Calculated properties

Crystal  Symmetry  System  Method  Remark  Result
MnPtNi6  Pmm2  -  MACE-MPA-0 (machine-learned potential)  -  minimum optical phonon frequency ω_min at the Γ point (imaginary modes negative) 105.0 cm⁻¹
low cristobalite (silicon(IV) oxide)  -  +0.75% biaxial strain in the (001) plane  PBEsol  -  relative change in the (001) interplanar spacing 0.272 %
Si7Ge3Sn4  R3m  at 1.5 GPa  r2SCAN  -  relative change in volume ΔV/V0 -2.111 %
2H-copper indium oxide  -  +3.6% shear strain between [11-20] and [0001]  GW (G0W0@PBE)  -  calculated direct band gap 1.641 eV
K2MnF4  I4/mmm  -0.75% uniaxial strain along [110]  r2SCAN  -  total magnetic moment per atom 0.00 μ_B/atom
alpha-trisilicon tetranitride  -  -2.4% biaxial strain in the (0001) plane  PBE  -  average in-plane normal stress (+ tensile, − compressive) -11.65 GPa
cadmium aluminum sulfide  Fd3̄m  on the lattice of ZnAl2S4  PBEsol  -  modulus of rigidity (Hill average) 31.60 GPa; polycrystalline Young's modulus (Hill) 87.38 GPa; elastic constant C11 142.7 GPa; elastic constant C12 114.6 GPa; elastic constant C44 53.91 GPa
ordered NbAs₀.₅P₀.₅  Pc  -1.5% uniaxial strain along [100]  r2SCAN  -  unit-cell edge length a 4.736 Å; unit-cell parameter b 4.808 Å; lattice constant c 6.298 Å; crystallographic density Dx 7.290 g/cm^3; avg. NN distance rNN 2.547 Å; smallest first-neighbour distance of arsenic 2.554 Å
MnAu2F8  P21/c  -  PBE+U  -  formation energy per atom -1.86 eV atom⁻¹
GaAl₂F₉  P4/mmm  -1.5% uniaxial strain along [110]  PBEsol  -  unit-cell edge length a 3.699 Å; lattice constant c 11.07 Å; crystallographic density Dx 3.232 g/cm^3; avg. NN distance rNN 1.831 Å; smallest first-neighbour distance of gallium 1.849 Å; longest Ga bond length in the first coordination shell 1.926 Å
ordered MoSe₀.₇₅Te₁.₂₅  Pm  -  PBE+D2  -  calculated band gap 0.62 eV
AgCo3  Pm-3m  -  PBE  without LO-TO splitting  highest-frequency Γ mode without LO–TO splitting 244 cm⁻¹